| Compound | System | Method | Remark | Result |
|---|---|---|---|---|
| N_O defect near the interface between amorphous Al2O3 and the amorphous InGa3Zn2O8 beneath it | interface 1, depth 1.2 Å into a-Al2O3, CN(Al) = 2, CN(Ga) = 1 | TASK | one site in one model; a metastable level in HSE06; includes a wider rearrangement of the stack; not converged with the cell's size; an unsure charge correction; the same calculation in HSE06 missed its lab check | ε(+4/+3) − E_VBM, a-InGa3Zn2O8 1.10 eV |
| Ga on Hf's site near the interface of amorphous HfO2 on amorphous InGa3Zn2O8 | 5.8 Å into the amorphous HfO2 from interface 2, at a site bonded to 7 O | HISS | one site in one model; a metastable level in HSE06; the glass itself may hold the carrier; includes a wider rearrangement of the stack; the same calculation in HSE06 missed its lab check | ε(0/-1) − E_VBM, a-InGa3Zn2O8 0.71 eV |